We ran r²SCAN+rVV10//rev-vdW-DF2 on the reaction Rh(cyclo[CCH2CH2CHCHCH2CH2CH])(EtCp)* → Rh(EtCp)* + cyclo[CCH2CH2CHCHCH2CH2CH]* on Rh(100) (remark: this method puts whole depositions too far uphill; an adsorbate's ring lies on the surface, and has nearly left its metal) and found that its reaction energy at infinite separation of the adsorbed species is -0.14 eV.
We ran PBE0-D3(BJ) on r²SCAN+rVV10 geometries on one He atom in a-GeO₂ (at one cell's bottleneck, in a ring of 7 Ge and 7 O atoms, centred 1.95 Å from the nearest atom of the undisturbed glass, closest contact He to O 2.32 Å) (remark: not checked against measurements; a learned potential made the glass) and found that its permeation activation energy EP (maximum along the most favorable pathway through the glass, measured from the free gas) is 0.42 eV and its diffusion barrier (highest point on the lowest-barrier path through the glass, relative to the lowest-energy site) is 0.44 eV.